Within PBEsol, a neutral P-on-Ni antisite (11-fold site) in FeNi5P [P4/mmm] (28-atom cell) is found to have an average nearest-neighbor outward relaxation at the defect site of 0.019 Å and a largest host-atom relaxation distance of 0.098 Å.